DFT results

* Cu3PS4 (Pc, No. 7): GGA-PBE (remark: doubtful: it includes the strain energy of another functional's geometry) E − E(Pmn21 ordering) 111.4 meV per atom
* PdNi (R-3m), -0.75% biaxial strain in the (0001) plane: SevenNet-0 (machine-learned potential) volume 13.3 Å³/atom
* gallium scandium aluminum oxide (GaScAl2O6) (R3, No. 146), +1% biaxial strain in the (0001) plane: PET-MAD-S 1.6 (machine-learned potential) volume 9.6 Å³/atom
* GaB5N4P2 (P3m1, No. 156): PBE+D3(BJ) volume 11.0 Å³/atom
* ordered Ge0.25Si0.75 (P-4m2, No. 115), -3% biaxial strain in the (001) plane: Tersoff (force field) energy difference ΔE with respect to the unstrained lattice 17.55 meV per atom, ⟨σ_∥⟩ (tension positive) -4.604 GPa
* zinc indium tin nitride (ZnIn4SnN6) (Cm, No. 8): optB88-vdW volume 15.6 Å³/atom
* cadmium magnesium selenide (Cd2MgSe3) (P3m1, No. 156), +4.5% uniaxial strain along [1-100]: GGA-PBEsol calculated E_gap 0.79 eV
* lanthanum chromium aluminum oxide (La2CrAlO6) (R-3, No. 148): PET-OMat-S (machine-learned potential) softest optical mode frequency at q = 0 (negative if unstable) 73.49 cm^-1
* Hf3Nb3C2N4 (C2/m, No. 12), C2/m order with 33% unlike pairs: PET-OMat-S (machine-learned potential) energy difference ΔE with respect to the C2/m arrangement having 50% dissimilar-atom pairs -1.198 meV per atom
* yttrium niobium oxide (YNbO4) (P-4m2, No. 115), at 20 GPa: GGA-PBEsol (remark: doubtful) m_e* 0.55 m0
* niobium sulfide (NbS2), isolated sheet, +1.5% biaxial strain in its plane: GFN1-xTB (tight binding) electronic DOS in a window of about ±0.2 eV centered on the Fermi energy 1.244 states/eV per atom, energy difference ΔE with respect to the unstrained lattice 2.859 meV per atom, mean normal membrane stress (tension positive) 0.769 N/m
* Al3P2As (P3m1): DFT-LDA volume 20.8 Å³/atom